DFT results

We ran r2SCAN+rVV10 on HfCl4 adsorbed on a full inhibitor layer of pyrrole (bound by pyrrole + OH* → C4H4N* + H2O; 3.3 per nm²), less one molecule per cell, on amorphous HfO2 with 6.7 OH per nm² (1.19 nm² cell) (remark: one patch of a glass that a learned potential made) and found that its shortest distance from the molecule's Cl to the surface's Hf is 2.79 angstrom, its shortest distance from the molecule's Hf to the surface's O is 2.11 angstrom, its height of the precursor Hf atom above the topmost heavy atom of the undisturbed layer is -2.7 angstrom and its net Bader charge on the adsorbed molecule is -0.12 e.